Crystal & Symmetry & System & Theory & Remark & Result \\
\hline
Ga$_7$AlAs$_8$ & F$\bar{4}$3m, #216 & Ru dopant on a Ga site (Ru$_{\mathrm{Ga}}$), atomically ordered alloy, substitution at the 4a Wyckoff site, 4 neighbouring As atoms, average site–As distance 2.46 Å & HSE06 hybrid DFT & unreliable, as a larger cell changes the relaxation energy greatly & E$_{rel}$ (e⁻ capture at q = +1) 0.16 eV; average vibrational quantum for electron capture by a centre of charge +1 23 meV \\
Si & - & Ge–Te complex (Ge$_{\mathrm{Si}}$–Te$_{\mathrm{Si}}$), spin magnetic moments of 0 and 1 μB in charge states +2 and +1, respectively & r2SCAN meta-GGA & such values missed their lab check & Franck–Condon shift d$_{FC}$ in charge state +2, from the geometry of charge state +1 0.02 eV; Huang–Rhys factor S for relaxation in charge state +2 from the geometry of charge state +1 0.72; effective vibrational quantum ħΩ at charge +2 along the generalized coordinate Q between charge states +2 and +1 34 meV; Franck–Condon shift d$_{FC}$ in charge state +1, from the geometry of charge state +2 0.02 eV; Huang–Rhys factor S for relaxation in charge state +1 from the geometry of charge state +2 0.70; effective vibrational quantum ħΩ at charge +1 along the generalized coordinate Q between charge states +2 and +1 32 meV \\
wurtzite GaN & P63mc & Ca on Ga's site next to a vacancy of Ga, net spin 1 μB at charge -1 and 2 μB at charge -2, in a metastable form at charge -2 & DD-r2SCAN & one charge is never the lowest (negative U); the pair isn't bound at some charges; from an extrapolated curve; such values missed their lab check & Franck–Condon shift d$_{FC}$ in charge state -2, from the geometry of charge state -1 1.06 eV; Huang–Rhys factor S for relaxation in charge state -2 from the geometry of charge state -1 34 \\
cubic In$_2$O$_3$ & - & Ga–vacancy complex (Ga$_{\mathrm{In}}$–Vac$_{\mathrm{In}}$), on In bonded to 6 O at 2.19 Å on average and In bonded to 6 O at 2.19 Å on average, magnetization 0 μB per cell at charge -1 and 1 μB per cell at charge -2, not the lowest-energy form at charge -1 & DD-r2SCAN & a lower electronic state was found; one charge is never the lowest (negative U); from an extrapolated curve; such values missed their lab check & Franck–Condon shift d$_{FC}$ in charge state -2, from the geometry of charge state -1 4.19 eV \\
β-Si3N4 & P63/m & O on N's site next to a vacancy of N, on the N site with 3 Si neighbours at a mean 1.73 Å and the N site with 3 Si neighbours at a mean 1.74 Å, net spin 0 μB at charge 0 and 1 μB at charge -1, in a metastable form at charge -1 & HSE06 hybrid DFT & such values missed their lab check & Franck–Condon shift d$_{FC}$ in charge state 0, from the geometry of charge state -1 1.02 eV; Huang–Rhys factor S for relaxation in charge state 0 from the geometry of charge state -1 20; effective vibrational quantum ħΩ at charge 0 along the generalized coordinate Q between charge states 0 and -1 43 meV; Franck–Condon shift d$_{FC}$ in charge state -1, from the geometry of charge state 0 0.89 eV; Huang–Rhys factor S for relaxation in charge state -1 from the geometry of charge state 0 18; effective vibrational quantum ħΩ at charge -1 along the generalized coordinate Q between charge states 0 and -1 41 meV \\
sinoite (Si$_2$N$_2$O) & - & Ni dopant on a Si site (Ni$_{\mathrm{Si}}$), spin magnetic moments of 3 and 2 μB in charge states -1 and -2, respectively & DD-r2SCAN & such values missed their lab check & Franck–Condon shift d$_{FC}$ in charge state -1, from the geometry of charge state -2 0.97 eV; Huang–Rhys factor S for relaxation in charge state -1 from the geometry of charge state -2 18; effective vibrational quantum ħΩ at charge -1 along the generalized coordinate Q between charge states -1 and -2 45 meV; Franck–Condon shift d$_{FC}$ in charge state -2, from the geometry of charge state -1 0.95 eV; Huang–Rhys factor S for relaxation in charge state -2 from the geometry of charge state -1 18; effective vibrational quantum ħΩ at charge -2 along the generalized coordinate Q between charge states -1 and -2 44 meV \\
zinc-blende GaAs & F-43m & Pt on Ga's site & HSE06 hybrid DFT & unreliable, as a larger cell changes the relaxation energy greatly & reorganization energy for hole capture by the q = -1 defect 0.19 eV \\
monoclinic ZrO2 & P21/c & As on O's site, on the O site with 3 Zr neighbours at a mean 2.09 Å, net spin 0 μB at charge +1 and 1 μB at charge 0, in a metastable form at charge +1 & HSE06 hybrid DFT & it has rearranged away from the named sites; one charge is never the lowest (negative U); such values missed their lab check & Franck–Condon shift d$_{FC}$ in charge state +1, from the geometry of charge state 0 1.75 eV; Huang–Rhys factor S for relaxation in charge state +1 from the geometry of charge state 0 46; effective vibrational quantum ħΩ at charge +1 along the generalized coordinate Q between charge states +1 and 0 34 meV; Franck–Condon shift d$_{FC}$ in charge state 0, from the geometry of charge state +1 1.44 eV; Huang–Rhys factor S for relaxation in charge state 0 from the geometry of charge state +1 57; effective vibrational quantum ħΩ at charge 0 along the generalized coordinate Q between charge states +1 and 0 22 meV \\
4H-SiC & P63mc & As on Si's site next to Cl on C's site, on the hexagonal site of C and the hexagonal site of Si, net spin 0 μB at charge +2 and 1 μB at charge +1, in a metastable form at charge +2 & HISS & depends on the cell's size; such values missed their lab check & Franck–Condon shift d$_{FC}$ in charge state +2, from the geometry of charge state +1 0.77 eV; Huang–Rhys factor S for relaxation in charge state +2 from the geometry of charge state +1 14; effective vibrational quantum ħΩ at charge +2 along the generalized coordinate Q between charge states +2 and +1 54 meV; Franck–Condon shift d$_{FC}$ in charge state +1, from the geometry of charge state +2 0.42 eV; Huang–Rhys factor S for relaxation in charge state +1 from the geometry of charge state +2 7.6; effective vibrational quantum ħΩ at charge +1 along the generalized coordinate Q between charge states +2 and +1 49 meV \\
InGaZnO$_4$ & P2/m, #10 & W–Zn complex (W$_{\mathrm{In}}$–Zn$_{\mathrm{Ga}}$), ordered cation arrangement, at the In site with 6 O nearest neighbours, mean distance 2.19 Å, net magnetization 0 μB in charge state +2 and 1 μB in charge state +1 & HSE06 hybrid DFT & from an extrapolated curve; such values missed their lab check & Franck–Condon shift d$_{FC}$ in charge state +1, from the geometry of charge state +2 1.16 eV; Huang–Rhys factor S for relaxation in charge state +1 from the geometry of charge state +2 57 \\
A-La$_2$O$_3$ & - & Co dopant on a La site (Co$_{\mathrm{La}}$), overall spin moment 3 μB when the defect charge is -1, 2 μB when it is -2, metastable arrangement when it is -2 & DD-r2SCAN & it has rearranged away from the named sites; from an extrapolated curve; such values missed their lab check & Franck–Condon shift d$_{FC}$ in charge state -2, from the geometry of charge state -1 1.49 eV \\
rutile GeO$_2$ & - & Pd dopant on a Ge site (Pd$_{\mathrm{Ge}}$), spin magnetic moments of 0 and 1 μB in charge states 0 and -1, respectively & r2SCAN meta-GGA & such values missed their lab check & Franck–Condon shift d$_{FC}$ in charge state 0, from the geometry of charge state -1 0.95 eV; Huang–Rhys factor S for relaxation in charge state 0 from the geometry of charge state -1 13; effective vibrational quantum ħΩ at charge 0 along the generalized coordinate Q between charge states 0 and -1 66 meV; Franck–Condon shift d$_{FC}$ in charge state -1, from the geometry of charge state 0 0.97 eV; Huang–Rhys factor S for relaxation in charge state -1 from the geometry of charge state 0 13; effective vibrational quantum ħΩ at charge -1 along the generalized coordinate Q between charge states 0 and -1 66 meV \\
rutile TiO$_2$ & - & W dopant on a Ti site (W$_{\mathrm{Ti}}$), spin magnetic moments of 1 and 2 μB in charge states +1 and 0, respectively & HSE06 hybrid DFT & depends on the cell's size; such values missed their lab check & Franck–Condon shift d$_{FC}$ in charge state +1, from the geometry of charge state 0 0.94 eV; Huang–Rhys factor S for relaxation in charge state +1 from the geometry of charge state 0 19; effective vibrational quantum ħΩ at charge +1 along the generalized coordinate Q between charge states +1 and 0 41 meV; effective vibrational quantum ħΩ at charge 0 along the generalized coordinate Q between charge states +1 and 0 38 meV \\
α-quartz SiO$_2$ & P3$_2$21, #154 & C–K complex (C$_{\mathrm{O}}$–K$_{\mathrm{i}}$), overall spin moment 1 μB when the defect charge is +2, 2 μB when it is +1, metastable arrangement when it is +1 & r2SCAN meta-GGA & it has rearranged away from the named sites; a lower electronic state was found; such values missed their lab check & Franck–Condon shift d$_{FC}$ in charge state +1, from the geometry of charge state +2 4.40 eV \\
AlN & - & Hf–vacancy complex (Hf$_{\mathrm{Al}}$–Vac$_{\mathrm{N}}$), spin magnetic moments of 1 and 2 μB in charge states +1 and 0, respectively & HSE06 hybrid DFT & such values missed their lab check & Franck–Condon shift d$_{FC}$ in charge state +1, from the geometry of charge state 0 0.73 eV; Huang–Rhys factor S for relaxation in charge state +1 from the geometry of charge state 0 14; effective vibrational quantum ħΩ at charge +1 along the generalized coordinate Q between charge states +1 and 0 45 meV; Franck–Condon shift d$_{FC}$ in charge state 0, from the geometry of charge state +1 0.73 eV; Huang–Rhys factor S for relaxation in charge state 0 from the geometry of charge state +1 13; effective vibrational quantum ħΩ at charge 0 along the generalized coordinate Q between charge states +1 and 0 45 meV \\
monoclinic HfO$_2$ & - & Mg–vacancy complex (Mg$_{\mathrm{Hf}}$–Vac$_{\mathrm{O}}$), at the O site with 3 Hf neighbors (average distance 2.08 Å), spin moment 1 μB in the -1 charge state and 0 μB in the -2 charge state, with the -2 charge state in a metastable structure & HISS & such values missed their lab check & Franck–Condon shift d$_{FC}$ in charge state -1, from the geometry of charge state -2 1.11 eV; Huang–Rhys factor S for relaxation in charge state -1 from the geometry of charge state -2 32; effective vibrational quantum ħΩ at charge -1 along the generalized coordinate Q between charge states -1 and -2 29 meV; Franck–Condon shift d$_{FC}$ in charge state -2, from the geometry of charge state -1 1.00 eV; Huang–Rhys factor S for relaxation in charge state -2 from the geometry of charge state -1 30; effective vibrational quantum ħΩ at charge -2 along the generalized coordinate Q between charge states -1 and -2 27 meV \\